First-principles data

[r2SCAN+rVV10] Cs3K3CdCl8 (space group R-3m): nearest neighbours (Cd–Cl) = 2.68 Å, nearest neighbours (K–Cl) = 3.09 Å, nearest neighbours (Cs–Cl) = 3.39 Å
[r2SCAN] AgV4S8 (space group C2/m): nearest neighbours (V–S) = 2.30 Å, nearest neighbours (Ag–S) = 2.57 Å
[r2SCAN] Mg8PdIn2 (space group Immm): nearest neighbours (Mg–Pd) = 2.62 Å, nearest neighbours (Mg–In) = 2.99 Å, nearest neighbours (Mg–Mg) = 3.04 Å
[r2SCAN+rVV10] CsAgTe (space group P-6m2): nearest neighbours (Ag–Te) = 2.77 Å, nearest neighbours (Cs–Ag) = 3.91 Å
[r2SCAN] VNiGa2 (space group P4/mmm): nearest neighbours (Ni–Ga) = 2.51 Å, nearest neighbours (V–V) = 2.69 Å
[r2SCAN] Cr4P3 (space group Cmcm): nearest neighbours (Cr–P) = 2.30 Å
[r2SCAN+rVV10] C20H17NO8S2 (space group P1): nearest neighbours (C–H) = 1.08 Å, nearest neighbours (O–N) = 1.22 Å, nearest neighbours (C–C) = 1.38 Å, nearest neighbours (C–O) = 1.38 Å, nearest neighbours (O–S) = 1.43 Å
[r2SCAN+U] NdCu3Ru4O12 (space group Im-3): nearest neighbours (Cu–O) = 1.97 Å, nearest neighbours (Ru–O) = 2.00 Å, nearest neighbours (Nd–O) = 2.62 Å
[r2SCAN] NaPb2OsO6 (space group P21/c): nearest neighbours (Os–O) = 1.88 Å, nearest neighbours (Na–O) = 2.33 Å, nearest neighbours (Pb–O) = 2.39 Å
[r2SCAN] Ta4V9 (space group R-3m): nearest neighbours (V–V) = 2.37 Å, nearest neighbours (Ta–V) = 2.85 Å
[r2SCAN] Ca2Mg6Zn (space group C2/m): nearest neighbours (Mg–Zn) = 2.69 Å, nearest neighbours (Mg–Mg) = 2.96 Å, nearest neighbours (Ca–Mg) = 3.32 Å
[r2SCAN] EuYIn2 (space group P4/mmm): nearest neighbours (Y–In) = 3.25 Å, nearest neighbours (Eu–In) = 3.41 Å
[r2SCAN] BaYb2Si3O10 (space group P21/m): nearest neighbours (Si–O) = 1.60 Å, nearest neighbours (Yb–O) = 2.16 Å, nearest neighbours (Ba–O) = 2.70 Å
[r2SCAN+U+rVV10] CeFeCl6 (space group C2/m): nearest neighbours (Fe–Cl) = 2.46 Å, nearest neighbours (Ce–Cl) = 2.63 Å
[r2SCAN] Rb2LiYF6 (space group Fm-3m): nearest neighbours (Li–F) = 2.10 Å, nearest neighbours (Y–F) = 2.17 Å, nearest neighbours (Rb–F) = 3.02 Å
[r2SCAN+U] CuCoCrO4 (space group P4122): nearest neighbours (Co–O) = 1.95 Å, nearest neighbours (Cr–O) = 1.97 Å, nearest neighbours (Cu–O) = 1.99 Å